First-principles data

Q: What does vdW-DF3-opt2 give for trigonal Be4Cd2S3Se3 (#156)?
A: The electron effective mass m* is 0.26 m₀.

Task: estimate the mBEEF result for hexagonal Lu2CN2O2 (#194).
Answer: electron effective mass m* 0.65 m₀

Task: estimate the LAK result for BaPdO3 (P63/mmc).
Answer: electron effective mass m* 1.09 m₀

Q: What does HSE06 hybrid DFT give for orthorhombic In2CrSbO8 (#65)?
A: The electron effective mass m* is 1.30 m₀.

Q: What does r2SCAN meta-GGA give for Sr9PN5 (Cm)?
A: The electron effective mass m* is 0.28 m₀.

Q: What does DFT-LDA give for trigonal Ba3As6N8O6 (#147)?
A: The electron effective mass m* is 0.40 m₀.

Task: estimate the OFR2 result for tetragonal SrHN (#107).
Answer: electron effective mass m* 0.31 m₀

Task: estimate the GGA-PBEsol result for tetragonal CsIF (#139).
Answer: electron effective mass m* 0.86 m₀

Task: estimate the r2SCAN meta-GGA result for tetragonal RaNa2SiS4 (#121).
Answer: electron effective mass m* 0.49 m₀

Task: estimate the EV93 result for orthorhombic MgCs2ICl3 (#71).
Answer: electron effective mass m* 0.46 m₀

Task: estimate the TASK result for RbLiMgSe2 (I-4m2).
Answer: electron effective mass m* 0.44 m₀

Q: What does DFT-LDA give for trigonal TePI (#156) (remark: doubtful)?
A: The electron effective mass m* is 0.19 m₀.